DFT results

According to DFT-LDA, monoclinic MoNbS4 (space group Cm) (remark: doubtful: it includes the strain energy of another functional's geometry) has an E_form of -1.13 eV/atom. According to DFT-LDA, hexagonal AlRhTh (space group P-62m) (remark: doubtful: it includes the strain energy of another functional's geometry) has an E_form of -0.88 eV/atom. According to AM05, trigonal Al2Mo3Ti3C4 (space group P3m1) (remark: doubtful: it includes the strain energy of another functional's geometry) has an E_form of -0.61 eV/atom. According to GGA-PBEsol, Ga3PAsSb (space group Cm) (remark: doubtful: it includes the strain energy of another functional's geometry) has an E_form of -0.22 eV/atom. According to RPBE, tetragonal CdSrSbF (space group P4/nmm) has an E_form of -1.82 eV/atom. According to revPBE+D3(BJ), rock-salt InN (space group Fm-3m) has an E_form of 0.18 eV/atom. In the lab, InN (P63mc) shows a formation enthalpy of -4.8 kcal/mol (298 K). According to GGA-PBEsol, monoclinic WZrN2O2 (space group C2/m) has an E_form of -1.75 eV/atom. According to PET-MAD-S 1.6 (machine-learned potential), wurtzite HgS (space group P63mc) has an E_form of -0.23 eV/atom. In the lab, HgS (phase not stated) shows a formation enthalpy of -58.2 kJ/mol (298 K). According to SevenNet-l3i5 (machine-learned potential), Fe7Ta6 mu phase has an E_form of -0.25 eV/atom. At the GGA-PBEsol level, cubic RuVSi (space group F-43m) shows an E_form of -0.25 eV/atom. At the PET-OMAD-S (machine-learned potential) level, monoclinic Zn2MgCdTe4 (space group Pm) shows an E_form of -0.48 eV/atom. According to GGA-PBE, rhombohedral Sn2ZnMgO6 (space group R3) has an E_form of -1.79 eV/atom. At the r²SCAN level, spinel cadmium orthosilicate (remark: doubtful: it includes the strain energy of another functional's geometry) shows an E_form of -1.97 eV/atom. At the GGA-PBE level, tetragonal ordered Hf0.25Ti0.75O2 (space group I-42m) shows an E_form of -3.09 eV/atom. According to r2SCAN+rVV10, rhombohedral GeBi2Te4 (space group R3m) has an E_form of -0.19 eV/atom. Experiment gives GeBi2Te4 (R-3m) a formation enthalpy of -114 kJ/mol. At the r²SCAN level, a sheet of Mo3Te2Se4 (remark: doubtful: it includes the strain energy of another functional's geometry) shows an E_form of -0.57 eV/atom.